Simulation summary

CoNiCu2 (space group R3m), (11-20) surface, 3.7 Å film | hybrid DFT (HSE06) (remark: doubtful: it includes the strain energy of another functional's geometry) | surface energy 1.55 J/m2
monoclinic Cs<sub>2</sub>PbBr<sub>4</sub> (100) (space group C2/m), 18.7 Å film | HISS+SOC (remark: doubtful: it includes the strain energy of another functional's geometry) | surface energy 0.12 J/m2
rhombohedral V<sub>7</sub>Co<sub>6</sub> (10-11) (space group R-3m), 11.9 Å film | MEAM (force field) | surface energy 2.49 J/m2
laurionite-type SrHOI (010), 6.3 Å film | HSE12+SOC (remark: doubtful: it includes the strain energy of another functional's geometry) | surface energy 0.46 J/m2
tetragonal RhAl<sub>8</sub> (001) (space group I4/mmm), 7.9 Å film | SevenNet-l3i5 (machine-learned potential) | surface energy 0.70 J/m2
monoclinic Ag<sub>2</sub>AlTe<sub>3</sub> (010) (space group Cc), 6.6 Å film | HISS (remark: doubtful: it includes the strain energy of another functional's geometry) | surface energy 0.40 J/m2
tetragonal Y<sub>2</sub>CoAl<sub>4</sub>Ge<sub>2</sub> (101) (space group I4/mmm), 8.0 Å film | DFT (LDA) (remark: doubtful: it includes the strain energy of another functional's geometry) | surface energy 1.70 J/m2
CaZn2Al2 (space group P4/nmm), (110) surface, 8.3 Å film | OFR2 (remark: doubtful: it includes the strain energy of another functional's geometry) | surface energy 1.10 J/m2
tetragonal Zr<sub>3</sub>Ti<sub>2</sub>Zn (110) (space group P4/mmm), 4.3 Å film | DFT (LDA) (remark: doubtful: it includes the strain energy of another functional's geometry) | surface energy 1.60 J/m2
orthorhombic FeCoNi (001) (space group Pnma), 3.7 Å film | PET-OMat-S (machine-learned potential) | surface energy 2.39 J/m2
rhombohedral IrRh<sub>2</sub>Ni<sub>2</sub>Al<sub>5</sub> (11-20) (space group R3m), 8.3 Å film | N12 (remark: doubtful: it includes the strain energy of another functional's geometry) | surface energy 1.98 J/m2
rhombohedral InTeS<sub>2</sub> (11-20) (space group R-3m), 13.2 Å film | DFT (PBEsol) | surface energy 0.36 J/m2